When CaBe2Ge2 (P4/nmm) is calculated with PBEsol+D3(BJ), the calculated energy gap is 0.0 eV.
When the (010) face of AlTaO4 (Pbcn) (film thickness 11.3 Å) is calculated with PBE0@PBE, the calculated energy gap is 6.0 eV.
We ran HSE06@PBE on Rb2PtCl4 (P4/mmm) and found that its calculated energy gap is 3.5 eV.
When a 2D form of ordered AlSe0.5S0.5 (P63mc) (2-layer) is calculated with HSE, the calculated energy gap is 2.5 eV.
We ran HSE06@PBE on the (0001) surface of corundum-type In2O3 (R-3c) (7.3 Å film) and found that its calculated energy gap is 3.0 eV. Experiment gives bulk In2O3 (corundum (α), R-3c) an optical gap of 3.7 eV.
When CsRb6Na5O12 (Pmm2) is calculated with HSE06@PBE, the calculated energy gap is 3.1 eV.
We ran HSE06@PBE on Mo3SeS5 (Cm) and found that its calculated energy gap is 1.2 eV.
We ran DFT-LDA on the (001) face of Pb3SSe2 (Immm) (film thickness 12.8 Å) and found that its calculated energy gap is 0.9 eV.